Calculations on the gas-phase dissociative ionization e⁻ + GaMe2Ph → GaMePh + CH3⁺ + 2 e⁻ with B2GP-PLYP-D3(BJ)//ωB97X-D3(BJ) (remark: not checked against measurements) yield a thermochemical threshold energy at 0 K of 13.00 eV.

Calculations on theta-phase CuAl2, (101)[010] symmetric tilt GB, Sn on Cu site (one solute atom per 0.92 nm²) with r²SCAN (remark: not checked against measurements; a lower structure of the clean boundary exists) yield a segregation energy from a substitutional site in bulk CuAl2 (negative if bound) (most stable site) of -0.45 eV.

With transition-state theory on HSE06-D3(BJ)//r²SCAN+rVV10, we obtain for the reaction O-H* + Ru(PhEt)(Et-chd) → O-Ru(PhEt)(Et-chd·H)* (Ru(PhEt)(Et-chd) = (1-ethyl-1,4-cyclohexadiene)(ethylbenzene)ruthenium) on OH-terminated amorphous TiO2 (4.1 OH nm⁻²) (1.46 nm² cell, gas at 10 Pa) (remark: r2SCAN+rVV10 missed its lab check on sticking probabilities; a higher saddle may lie on the way; a lower path may exist; one patch of a glass that a learned potential made; the saddle covers only part of the step) a log10 of the reverse rate constant in s⁻¹ (250 °C) of 6.3.

With rev-vdW-DF2, we obtain for the band of the Si-H stretch of SiH bonded to three Si (2 modes per cell) at the reacting site before the step BH3(g) → BH2* + H* (at two bonded surface atoms (bare Si and bare Si)) on otherwise H-terminated Si(110) (1.3 nm² cell) (remark: not checked against measurements) an infrared intensity (per cell, field normal to the surface) of 20 km/mol.

Calculations on the gas-phase dissociation AlBr3(SMe2) → AlBr2(SMe2) + Br with B2GP-PLYP-D3(BJ)//ωB97X-D3(BJ) (remark: not checked against measurements) yield a bond dissociation energy at 0 K of 4.49 eV.

Calculations on an isolated [111] wire in vacuum, 1.73 nm in diameter, of tantalum (Ta) [Im-3m] (37 atoms per repeat, 300 K, current along the wire) with RPBE on rescaled r²SCAN geometries (remark: not checked against measurements; functionals differ widely on its moments; its moments gain little, and may vanish with more k-points; the k-mesh may miscount a channel) yield a ballistic conductance (Fermi level shifted by -0.2 eV) of 23.4 G₀, a ballistic conductance (Fermi level shifted by -0.1 eV) of 25.7 G₀, a ballistic conductance (Fermi level shifted by +0.1 eV) of 22.6 G₀ and a ballistic conductance (Fermi level shifted by +0.2 eV) of 21.5 G₀.

With r²SCAN+rVV10 on rev-vdW-DF2 geometries, we obtain for an ordered monolayer of the phosphonic acid C11H25O4P (R-PO(OH)2 → RPO3H* + H*, R = 11-hydroxyundecyl, H* on a surface anion) on HfO2(-111) (monoclinic, clean surface) (2.29 molecules per nm², 1 per cell) (remark: not checked against measurements; protons moved, so the layer isn't quite the equation's product) a reaction energy per molecule (from the uncoated surface and the gas, negative if favourable) of -4.85 eV.

Calculations on CHCHCHCH adsorbate on the silicon-terminated (111) face of TiSi2 in the C54 structure with r²SCAN+rVV10//rev-vdW-DF2 (remark: the same calculation in rev-vdW-DF2 missed its lab check) yield a formation energy (against CH4(g) and H2(g)) of 4.81 eV.

With r²SCAN on r²SCAN+rVV10 geometries, we obtain for a Zr atom (bonded to 4 N, and to 3 Rh of the surface) of intact adsorbed Zr(NMe2)4 on bare Rh(111) surface (coverage 1.01 per nm²) a Bader charge of Zr (ground state) of 2.21 e, a Bader charge of Zr (with the core hole, counting its charge) of 1.99 e and an adsorbate's gain of Bader electrons with the core hole (which overstates the charge transfer) of 0.96.

Calculations on the reaction AlH3(N(CH3)3)* → AlH3* + N(CH3)3* on Ir(111) precovered with 11.6 Al per nm² (1.03 nm² cell) with rev-vdW-DF2 (remark: the barrier may be too high, as the path starts above the reactants' lowest state; the saddle has no imaginary mode on a rigid slab; the search may have missed a lower arrangement of the layer) yield a Al-N distance in the transition state (breaking bond) of 2.75 Å, a net Bader charge on the adsorbate in the transition state of -0.39 e and a zero-point correction to the forward barrier of 0.00 eV.

With r²SCAN, we obtain for Te-doped 3C-SiC (F-43m) with 3.7% of the Si sites substituted (1.8×10²¹ cm⁻³) (periodic array of neutral dopants, at the undoped r2SCAN lattice, site symmetry -43m) (remark: not checked against measurements; another form is close in energy, and other methods may prefer it) a change from spin-orbit coupling in the Fermi level's depth in the band (undoped host with as many electrons in rigid bands) of 0.000 eV.

With r²SCAN (VASP), we obtain for tellurium substituting for silicon at a double Shockley-type stacking fault on (0001), (6,2) in Zhdanov notation, in silicon carbide (SiC) [P6_3mc] (4H polytype, Zhdanov numbers counted towards the Si face, charge 0) (remark: not checked against measurements; the charge may not stay on the guest; a lower structure may be missing) a segregation energy (on the site nearest the fault plane, negative if bound, from the bulk's hexagonal site) of -0.471 eV.